TaCuSi₂ (P4/nmm, No. 129), at the lattice parameters of HfCuSi₂ / DFT-PBEsol / min. optical phonon freq. at Γ (imag. as negative) 92.34 cm^-1
HfNbC₂ (R3m, No. 160), at the lattice parameters of TiNbC₂ / HSE12s+SOC / calculated band-gap energy 0.00 eV
Li2HfBr6 (P-31m) / HSE06+D3 / calculated band-gap energy 4.49 eV
AuBiS2 (R-3m), -1.5% biaxial strain in the (0001) plane / DFT-r2SCAN / min. optical phonon freq. at Γ (imag. as negative) 40.79 cm^-1 / ⟨ε∞⟩ 8.853 / directionally averaged long-wavelength refractive index 2.975
Cu₄SnSiS₆ (Cm, No. 8), -2.4% equibiaxial strain in (001) / PET-OMat-S (machine-learned potential) (remark: without LO-TO splitting) / maximum zone-center phonon frequency (no LO-TO splitting) 519 cm^-1
GeSiO4 (Cmmm), +2% biaxial strain in the (001) plane / GAM / mean atomic volume 9.1 Å3/atom
Sc₆SiGe₂Se₃ (C2/m, No. 12) / LAK (remark: doubtful: it includes the strain energy of another functional's geometry) / E_form -1.23 eV/atom
CsRb4ICl4 (Imm2) / DFT-PBEsol / bulk modulus 14 GPa
Al₂AsSb (P3m1, No. 156), (0001) in-plane biaxial strain of +1%, no out-of-plane cell relaxation / DFT-PBEsol / elastic strain energy 2.316 meV/atom / mean biaxial stress (tension positive) 1.422 GPa
tau-MnAl (P4/mmm), +1% uniaxial strain along [100], other dimensions held / HISS / net spin moment 2.06 μB/atom
Zn₃Ga₂Se₆ (R3, No. 146) / DFT-PBEsol / mean atomic volume 23.4 Å3/atom
CaTiTeO₆ (P312, No. 149) / DD-r²SCANH / calculated minimum direct band gap 5.750 eV